According to optB88-vdW//rev-vdW-DF2, HCOO on the Ru(0001) surface at a cod precoverage of 1.3 molecules nm⁻² (1.59 nm² cell, cod: 1,5-cyclooctadiene) (remark: the same calculation in rev-vdW-DF2 missed its lab check on clean surfaces; the clean surface's cell may differ in width) has a change in adsorption energy from the clean surface (positive if weaker) of 0.02 eV.
According to r2SCAN+rVV10//rev-vdW-DF2, SiHCl$_2$ adsorbed at Ni/Si-terminated NiSi(111) with 1.9 nm⁻² of pre-adsorbed Me-amd (1.54 nm² cell, Me-amd: N,N'-dimethylacetamidinate) (remark: the same calculation in rev-vdW-DF2 missed its lab check on clean surfaces; the layer rearranges into a higher form than its reference, and a lower one may exist; the search may have missed a lower arrangement of the layer; the clean surface's cell may differ in width) has a change in adsorption energy from the clean surface (positive if weaker) of 0.04 eV.
At the r2SCAN+rVV10//rev-vdW-DF2 level, Rh(Me-amd)(CO)2 adsorbed on Rh(111) precovered with 6.4 CH3 per nm² (1.57 nm² cell, Me-amd: N,N'-dimethylacetamidinate) (remark: the same calculation in rev-vdW-DF2 missed its lab check on clean surfaces; a ligand is bound by another atom than usual; the slab's lower magnetic state isn't used) shows a change in adsorption energy from the clean surface (positive if weaker) of 1.25 eV.